With MACE-MPA-0 (machine-learned potential), we obtain for Heusler MnNi2Sn a Hill shear modulus of 42.50 GPa, an E_Hill of 116.2 GPa, a second-order elastic constant C11 of 160.9 GPa, a second-order elastic constant C12 of 138.1 GPa, a second-order elastic constant C44 of 93.73 GPa and a VRH Poisson's ratio of 0.367.